Computed values

Formula, Space group, Theory, Result
LuAl(BO₃)₂, #148, r²SCAN, electron density-of-states effective mass 3.0 mₑ; NC (300 K) 1.3e+20 per cm³; energy separation to the next conduction band 0.71 eV; mh* 3.3 mₑ; valence-band density-of-states effective mass 15 mₑ; effective valence band density of states (300 K) 1.5e+21 per cm³
Ni₄Rh₂Zn, #12, r²SCAN, maximum ρλ over the transport axes 11.1 ×10⁻¹⁶ Ω m²; degree of spin polarization of the current 50 %
SrGaTeO₅, #15, HSE06, calculated VBM–CBM gap 0.00 eV
CaPt₅As₂, #71, r²SCAN, average QTAIM charge of Ca 1.49 e; average QTAIM charge of Pt -0.39 e; average QTAIM charge of As 0.24 e